According to r²SCAN, interstitial F at the coincidence interface of B20 CoSi(001) with Ta-terminated WC-type TaN(0001) (one solute atom per 1.54 nm², matched at 8:21 surface cells, rotated by 0°, TaN strained by -0.5% and -1.5%) (remark: this method missed its lab check; an idealized interface, with no sites tried inside the TaN; may not be fully relaxed; the host has moments that may be an artifact; the interface was relaxed in a higher electronic state; the conductor would break within itself first) has a Rice-Wang change in the work of separation per solute atom (negative if embrittling) (solute on the TaN fracture surface) of -3.51 eV and a change in the work of separation per area (solute on the TaN fracture surface) of -0.37 J/m².
According to RPBE, Al at the Rh(111)/TiN(111) coincidence interface with Ti-terminated TiN (one solute atom per 1.00 nm², matched at 16:13 surface cells, rotated by 13.9°, TiN strained by -0.4% and -0.4%) (remark: the same calculation in r2SCAN missed its lab check; an idealized interface, with no sites tried inside the TiN; the conductor would break within itself first) has a Rice-Wang change in the work of separation per solute atom (negative if embrittling) (solute on the TiN fracture surface) of 1.89 eV.
At the r²SCAN level, N at the coincidence interface of Ru(0001) with N-terminated TiN(111) (one solute atom per 1.01 nm², matched at 16:13 surface cells, rotated by 13.9°, TiN strained by 0.3% and 0.3%) (remark: this method missed its lab check; an idealized interface, with no sites tried inside the TiN) shows a Rice-Wang change in the work of separation per solute atom (negative if embrittling) (solute on the TiN fracture surface) of -0.44 eV and a change in the work of separation per area (solute on the TiN fracture surface) of -0.07 J/m².
At the r²SCAN level, Si at the coincidence interface of Mo(110) with Si-terminated 3C-SiC(111) (one solute atom per 0.84 nm², matched at 6:5 surface cells, rotated by 19.5°, SiC strained by 2.3% and 0.2%) (remark: this method missed its lab check; an idealized interface, with no sites tried inside the SiC; includes a transfer of charge that parted faces wouldn't have) shows a Rice-Wang change in the work of separation per solute atom (negative if embrittling) (solute on the SiC fracture surface) of 0.08 eV and a change in the work of separation per area (solute on the SiC fracture surface) of 0.02 J/m².
At the RPBE level, Si substituting for Ir at the Σ5 (310)[001] symmetric tilt grain boundary in CsCl-type IrAl (one solute atom per 0.85 nm²) (remark: not checked against measurements) shows a Rice-Wang change in the work of separation per solute atom (negative if embrittling) (solute left where the cleavage finds it) of 0.13 eV.
At the PBEsol level, Mo at the Σ3 (111)[1-10] symmetric tilt grain boundary in fcc Cu (one solute atom per 0.66 nm²) (remark: only its sign in r2SCAN was checked against measurements) shows a Rice-Wang change in the work of separation per solute atom (negative if embrittling) (solute at its most stable site on either fracture surface) of 0.03 eV.
According to RPBE, Mn substituting for Co at the coincidence interface of Si-terminated CoSi2(111) with β-Si3N4(0001) (one solute atom per 0.49 nm², matched at 4:1 surface cells, rotated by 0°, Si3N4 strained by -1.2% and -1.2%) (remark: the same calculation in r2SCAN missed its lab check; an idealized interface, with no sites tried inside the Si3N4; the fracture surfaces are metastable) has a Rice-Wang change in the work of separation per solute atom (negative if embrittling) (solute on the CoSi2 fracture surface) of 0.24 eV.
According to r²SCAN, Cl substituting for Cu at the coincidence interface of Al-terminated θ-CuAl2(001) with Ti(0001) (one solute atom per 1.08 nm², matched at 3:15 surface cells, rotated by 15°, Ti strained by 0.1% and -3.6%) (remark: this method missed its lab check; an idealized interface, with no sites tried inside the Ti; the partner has distorted; the host has moments that may be an artifact; the interface was relaxed in a higher electronic state; the conductor would break within itself first) has a Rice-Wang change in the work of separation per solute atom (negative if embrittling) (solute on the CuAl2 fracture surface) of -0.72 eV and a change in the work of separation per area (solute on the CuAl2 fracture surface) of -0.11 J/m².
According to PBEsol, Nb at the Σ3 (111)[1-10] symmetric tilt grain boundary in bcc Mo (one solute atom per 0.69 nm²) (remark: only its sign in r2SCAN was checked against measurements) has a Rice-Wang change in the work of separation per solute atom (negative if embrittling) (solute at its most stable site on either fracture surface) of -0.08 eV.
At the PBEsol level, NiAl (CsCl prototype), Σ3 (111)[11̄0] symmetric tilt grain boundary, Ru on Al site (one solute atom per 0.57 nm²) (remark: not checked against measurements) shows a Rice-Wang change in the work of separation per solute atom (negative if embrittling) (solute left where the cleavage finds it) of 1.18 eV.
According to r²SCAN, P at the Σ7 (321)[-111] symmetric tilt grain boundary in bcc W (one solute atom per 0.94 nm²) (remark: only its sign was checked against measurements) has a Rice-Wang change in the work of separation per solute atom (negative if embrittling) (solute at its most stable site on either fracture surface) of -1.40 eV and a change in the work of separation per area (solute at its most stable site on either fracture surface) of -0.24 J/m².
According to r²SCAN, interstitial H at the Si-terminated CoSi₂(111)/Ti(0001) coincidence interface (one solute atom per 0.86 nm², matched at 7:12 surface cells, rotated by 10.9°, Ti strained by -2.2% and -2.2%) (remark: this method missed its lab check; an idealized interface, with no sites tried inside the Ti; the partner has distorted; the fracture surfaces are metastable; the host has moments that may be an artifact; the interface was relaxed in a higher electronic state; the conductor would break within itself first) has a Rice-Wang change in the work of separation per solute atom (negative if embrittling) (solute on the CoSi2 fracture surface) of 0.35 eV and a change in the work of separation per area (solute on the CoSi2 fracture surface) of 0.07 J/m².
At the RPBE level, fluorine at the coincidence-lattice interface of molybdenum (110) with the nitrogen-terminated (0001) face of WC-type TaN (one solute atom per 1.05 nm², matched at 15:14 surface cells, rotated by 0.4°, TaN strained by 1.4% and -0.7%) (remark: the same calculation in r2SCAN missed its lab check; an idealized interface, with no sites tried inside the TaN; the fracture surfaces are metastable) shows a Rice-Wang change in the work of separation per solute atom (negative if embrittling) (solute on the Mo fracture surface) of -3.95 eV.
According to RPBE, Al at the Σ11 (113)[11̄0] symmetric tilt grain boundary of fcc Rh (one solute atom per 0.84 nm²) (remark: only its sign in r2SCAN was checked against measurements) has a Rice-Wang change in the work of separation per solute atom (negative if embrittling) (solute at its most stable site on either fracture surface) of -0.01 eV.
According to r²SCAN, interstitial H at the coincidence interface of B20 CoSi(001) with Ti-terminated TiN(111) (one solute atom per 1.15 nm², matched at 6:15 surface cells, rotated by 0°, TiN strained by 1.5% and -2.4%) (remark: this method missed its lab check; an idealized interface, with no sites tried inside the TiN; the host has moments that may be an artifact; the interface was relaxed in a higher electronic state; the conductor would break within itself first) has a Rice-Wang change in the work of separation per solute atom (negative if embrittling) (solute on the CoSi fracture surface) of -0.22 eV and a change in the work of separation per area (solute on the CoSi fracture surface) of -0.03 J/m².
At the PBEsol level, an N interstitial located at the Sigma 9 (221)[11̄0] symmetric tilt boundary in RuAl of CsCl type (one solute atom per 0.80 nm²) (remark: not checked against measurements) shows a Rice-Wang change in the work of separation per solute atom (negative if embrittling) (solute at its most stable site on either fracture surface) of -1.16 eV.
According to PBEsol, Hg segregated at the Σ7 (321)[1̄11] symmetric tilt grain boundary in fcc Al (one solute atom per 1.19 nm²) (remark: only its sign in r2SCAN was checked against measurements) has a Rice-Wang change in the work of separation per solute atom (negative if embrittling) (solute left where the cleavage finds it) of -0.47 eV.
According to r²SCAN, P-for-Ti substitution at the (011) twin interface in TiSi₂ with the C54 structure (one solute atom per 1.13 nm², with a the shortest axis and c the longest) (remark: not checked against measurements; the fracture surfaces are metastable) has a Rice-Wang change in the work of separation per solute atom (negative if embrittling) (solute at its most stable site on either fracture surface) of -2.84 eV, a change in the work of separation per area (solute at its most stable site on either fracture surface) of -0.40 J/m² and a free-surface segregation energy from a substitutional site in bulk TiSi2 (negative if bound) (solute at its most stable site on either fracture surface) of -3.68 eV.
According to r²SCAN, interstitial C at the metastable form of the coincidence interface of Al-terminated θ-CuAl2(001) with Ta-terminated WC-type TaN(0001) (one solute atom per 1.08 nm², matched at 3:15 surface cells, rotated by 15°, TaN strained by 0.1% and -3.7%) (remark: this method missed its lab check; an idealized interface, with no sites tried inside the TaN; the clean interface may be only metastable; the host has moments that may be an artifact; the conductor would break within itself first; the fracture surfaces are metastable) has a Rice-Wang change in the work of separation per solute atom (negative if embrittling) (solute on the TaN fracture surface) of -0.91 eV and a change in the work of separation per area (solute on the TaN fracture surface) of -0.13 J/m².
According to r2SCAN+rVV10, C at the Cu(111)/bilayer graphene coincidence interface (one solute atom per 0.66 nm², matched at 12:13 surface cells, rotated by 16.1°, graphene strained by -1.5% and -1.5%) (remark: the same calculation in r2SCAN missed its lab check; an idealized interface, with no sites tried inside the graphene; may not be fully relaxed) has a Rice-Wang change in the work of separation per solute atom (negative if embrittling) (solute on the Cu fracture surface) of -0.03 eV and a change in the work of separation per area (solute on the Cu fracture surface) of -0.01 J/m².
At the r²SCAN level, Si in the symmetric tilt Σ3(112)/[11̄0] GB of fcc Ir (one solute atom per 0.72 nm²) (remark: only its sign was checked against measurements) shows a Rice-Wang change in the work of separation per solute atom (negative if embrittling) (solute left where the cleavage finds it) of -0.54 eV and a change in the work of separation per area (solute left where the cleavage finds it) of -0.12 J/m².
At the PBEsol level, Si at the Rh(111)/bcc Ta(110) coincidence interface (one solute atom per 0.75 nm², matched at 6:5 surface cells, rotated by 19.5°, Ta strained by -0.4% and -2.4%) (remark: the same calculation in r2SCAN missed its lab check; an idealized interface, with no sites tried inside the Ta; the conductor would break within itself first) shows a Rice-Wang change in the work of separation per solute atom (negative if embrittling) (solute on the Rh fracture surface) of -0.47 eV.
At the PBEsol level, Sn at the Cu(111)/TiN(111) coincidence interface with Ti-terminated TiN (one solute atom per 0.66 nm², matched at 4:3 surface cells, rotated by 30°, TiN strained by -2.4% and -2.4%) (remark: the same calculation in r2SCAN missed its lab check; an idealized interface, with no sites tried inside the TiN; the conductor would break within itself first) shows a Rice-Wang change in the work of separation per solute atom (negative if embrittling) (solute on the TiN fracture surface) of -0.92 eV.
At the PBEsol level, Cl substituting for Al at the coincidence interface of NiAl(110) with Si-terminated 3C-SiC(111) (one solute atom per 1.16 nm², matched at 10:14 surface cells, rotated by 10.9°, SiC strained by 1.4% and -0.6%) (remark: the same calculation in r2SCAN missed its lab check; an idealized interface, with no sites tried inside the SiC) shows a Rice-Wang change in the work of separation per solute atom (negative if embrittling) (solute on the NiAl fracture surface) of -1.11 eV.
At the RPBE level, Si-site S at the (101) twin boundary in NiSi (MnP structure type) (one solute atom per 1.01 nm²) (remark: not checked against measurements; the fracture surfaces are metastable) shows a Rice-Wang change in the work of separation per solute atom (negative if embrittling) (solute at its most stable site on either fracture surface) of -2.23 eV.
According to r²SCAN, Co solute atom at the [0001]-tilt Σ7 (213̄0) symmetric GB in hexagonal close-packed Ru (one solute atom per 0.61 nm²) (remark: only its sign was checked against measurements; the host has moments that may be an artifact) has a Rice-Wang change in the work of separation per solute atom (negative if embrittling) (solute at its most stable site on either fracture surface) of -0.40 eV and a change in the work of separation per area (solute at its most stable site on either fracture surface) of -0.11 J/m².
At the PBEsol level, Ru on the Al sublattice at the Σ5 (310)[001] symmetric tilt GB of Cu3Au-type Al₃Sc (one solute atom per 1.06 nm²) (remark: not checked against measurements) shows a Rice-Wang change in the work of separation per solute atom (negative if embrittling) (solute at its most stable site on either fracture surface) of 0.83 eV.
At the RPBE level, interfacial Cl at coincident Mo(110)/w-AlN(0001̄) (N-terminated) (one solute atom per 0.84 nm², matched at 6:5 surface cells, rotated by 19.5°, AlN strained by 1.4% and -0.6%) (remark: the same calculation in r2SCAN missed its lab check; an idealized interface, with no sites tried inside the AlN) shows a Rice-Wang change in the work of separation per solute atom (negative if embrittling) (solute on the Mo fracture surface) of -3.34 eV.
At the RPBE level, Si substituting for Al at the Σ5 (310)[001] symmetric tilt grain boundary in θ-CuAl2 (one solute atom per 0.91 nm²) (remark: not checked against measurements) shows a Rice-Wang change in the work of separation per solute atom (negative if embrittling) (solute left where the cleavage finds it) of -0.04 eV.
At the RPBE level, Cl substituting for Al at the coincidence interface of Al3Sc(111) with N-terminated TiN(111) (one solute atom per 0.87 nm², matched at 1:4 surface cells, rotated by 0°, TiN strained by -3.4% and -3.4%) (remark: the same calculation in r2SCAN missed its lab check; an idealized interface, with no sites tried inside the TiN; the fracture surfaces are metastable; the conductor would break within itself first) shows a Rice-Wang change in the work of separation per solute atom (negative if embrittling) (solute on the TiN fracture surface) of -1.49 eV.
According to PBEsol, S substituting for Sc at the coincidence interface of Al3Sc(111) with Si-terminated 3C-SiC(111) (one solute atom per 1.16 nm², matched at 4:13 surface cells, rotated by 13.9°, SiC strained by 4.1% and 4.1%) (remark: the same calculation in r2SCAN missed its lab check; an idealized interface, with no sites tried inside the SiC; the conductor would break within itself first; includes a transfer of charge that parted faces wouldn't have) has a Rice-Wang change in the work of separation per solute atom (negative if embrittling) (solute on the SiC fracture surface) of -0.09 eV.
At the PBEsol level, interstitial H at the (211) twin boundary in C11b MoSi₂ (one solute atom per 0.85 nm²) (remark: not checked against measurements) shows a Rice-Wang change in the work of separation per solute atom (negative if embrittling) (solute at its most stable site on either fracture surface) of -0.84 eV.